Calculated properties

Within B3PW91, Rb2GeF4Br2 (I4/mmm) ((100) biaxial strain, ε_∥ = +2.25%, ε_⊥ = 0) is found to have a computed lowest direct bandgap of 5.777 eV.
Na5InO4 (P2/m) was studied in r2SCAN+rVV10, where its formation energy equals -1.50 eV per atom.
Ni4GaGe3 (Im-3m) was studied in mBEEF, where its cell volume per atom equals 12.2 Å³ per atom.
Within vdW-DF-cx+U, Ba2LaRuO6 (R-3) (remark: not the ground state) is found to have a total magnetic moment per atom of 0.30 Bohr magnetons per atom.
Ni7Ag (Fm-3m) was studied in rev-vdW-DF2, where its cell volume per atom equals 11.5 Å³ per atom.
magnesium germanium diphosphide (MgGeP2) (I-42d) (uniaxial strain ε = +2.4% along [001]) was studied in r2SCAN+D3(BJ), where its lowest zone-centre optic mode frequency (negative when imaginary) equals 111.9 cm^-1, its average high-frequency dielectric constant equals 8.385 and its static refractive index n(0) averaged over directions equals 2.896.
Within PBEsol, erbium dialuminide (ErAl2) (P6/mmm) is found to have a cell volume per atom of 20.2 Å³ per atom.
Within LDA, NaCaP (F-43m) (remark: doubtful) is found to have a hole effective mass m_h* harmonically averaged over directions of 3.434 mₑ.
Within PBEsol, CsRb2LaI6 (R3) is found to have a formation energy of -1.69 eV per atom.
Within r²SCAN, ordered Mg0.2Cd0.4Hg0.4Se (R3m) (remark: without LO-TO splitting) is found to have a highest optical phonon frequency at Γ of 292 cm^-1.
Ag2CdSnSe2S2 (Pm) was studied in r2SCAN+rVV10, where its Ag2CdSnS4–Ag2CdSnSe4 mixing energy (Pm endmembers as reference) equals 9.960 meV/atom.
ordered Mg0.8Cd0.2S (I-4m2) was studied in mBJ, where its computed VBM–CBM gap equals 4.08 eV.
CoNi2Cu (P4/mmm) was studied in HSE06, where its cell volume per atom equals 11.3 Å³ per atom.
Within HSE06+BSE, ordered Zn0.5Cd0.5Al2O4 (C2/m) is found to have a n_BSE(589 nm) of 1.858.
Within PBEsol, Ti2Cr (Cmcm) (-1.5% biaxial strain in the (001) plane, other dimensions held) is found to have an electronic DOS in a window of about ±0.2 eV centered on the Fermi energy of 1.335 states/eV per atom, an energy relative to the unstrained structure of 6.422 meV/atom and a mean in-plane stress σ_∥ (positive = tensile) of -5.063 GPa.
Within r²SCAN, Ca2PdNiZn (Imm2) (at p = 5 GPa) is found to have a lowest zone-centre optic mode frequency (negative when imaginary) of 108.2 cm^-1.
ordered Mg0.5Zn0.5Cu2 (F-43m) was studied in r²SCAN, where its lowest zone-centre optic mode frequency (negative when imaginary) equals 82.22 cm^-1.
Ca2AlTaO6 (R-3) was studied in MS0, where its electron effective mass equals 1.28 mₑ.
lithium zinc orthophosphate (LiZnPO4) (I-4) was studied in r²SCAN, where its formation energy equals -2.32 eV per atom.
NiTe (R-3m) (-1% uniaxial strain along [1-100]) was studied in rVV10, where its lowest zone-centre optic mode frequency (negative when imaginary) equals 74.79 cm^-1.
Within PET-MAD-S 1.6 (machine-learned potential), Zn2Mg2SeTe3 (R3m) (+1% uniaxial strain along [11-20]) is found to have a lowest zone-centre optic mode frequency (negative when imaginary) of 30.87 cm^-1.
Within rigid-ion Morse (force field), rhombohedral ScCuO2 ((11-20) biaxial strain, ε_∥ = +1.5%, ε_⊥ = 0) is found to have an energy relative to the unstrained structure of 7.611 meV/atom and a mean in-plane stress σ_∥ (positive = tensile) of 6.087 GPa.
Within r²SCAN, Sr2Sc3InO8 (Cm) ((100) biaxial strain, ε_∥ = +2.25%, ε_⊥ = 0) is found to have an energy relative to the unstrained structure of 13.73 meV/atom and a mean in-plane stress σ_∥ (positive = tensile) of 7.252 GPa.
TaNb3W2C3 (P3m1) was studied in PBEsol, where its electrical resistivity at 300 K equals 19.9 uOhm cm.